Simulation summary

1. RhPt2Ga8 (space group C2/m): r2SCAN Rh 4d partial density of states at the Fermi level per eV per Rh atom 0.56, Pt 5d partial density of states at the Fermi level per eV per Pt atom 0.19, Ga 4s partial density of states at the Fermi level per eV per Ga atom 0.060, Ga 4p partial density of states at the Fermi level per eV per Ga atom 0.22
2. Zn₂Ni₃B (space group C2/m): r2SCAN Ni 3d partial density of states at the Fermi level per eV per Ni atom 0.52, Zn 3d partial density of states at the Fermi level per eV per Zn atom 0.009, B 2p partial density of states at the Fermi level per eV per B atom 0.25
3. Ga₃V₂Hf₃ (space group P6₃/mcm): r2SCAN Hf 5d partial density of states at the Fermi level per eV per Hf atom 0.42, V 3d partial density of states at the Fermi level per eV per V atom 0.50, Ga 4s partial density of states at the Fermi level per eV per Ga atom 0.005, Ga 4p partial density of states at the Fermi level per eV per Ga atom 0.13
4. Pt (platinum) (space group Im3̄m): r2SCAN Pt 5d partial density of states at the Fermi level per eV per Pt atom 0.78
5. Ba3Al2Ge3 (space group Cmcm): r2SCAN Ba 5d partial density of states at the Fermi level per eV per Ba atom 0.20, Al 3p partial density of states at the Fermi level per eV per Al atom 0.059, Ge 4s partial density of states at the Fermi level per eV per Ge atom 0.012, Ge 4p partial density of states at the Fermi level per eV per Ge atom 0.17
6. CeAm2O4 (space group Pbam): r2SCAN+U Ce 5d partial density of states at the Fermi level per eV per Ce atom 0.031, Ce 4f partial density of states at the Fermi level per eV per Ce atom 3.00, Am 6d partial density of states at the Fermi level per eV per Am atom 0.047, Am 5f partial density of states at the Fermi level per eV per Am atom 2.20, O 2p partial density of states at the Fermi level per eV per O atom 0.082
7. NbV3Ru6 (space group P21/m): r2SCAN Nb 4d partial density of states at the Fermi level per eV per Nb atom 0.29, V 3d partial density of states at the Fermi level per eV per V atom 0.68, Ru 4d partial density of states at the Fermi level per eV per Ru atom 0.45
8. SrPd2GaAl (space group P4/nmm): r2SCAN Sr 4d partial density of states at the Fermi level per eV per Sr atom 0.53, Pd 4d partial density of states at the Fermi level per eV per Pd atom 0.28, Ga 4s partial density of states at the Fermi level per eV per Ga atom 0.084, Ga 4p partial density of states at the Fermi level per eV per Ga atom 0.66, Al 3p partial density of states at the Fermi level per eV per Al atom 0.69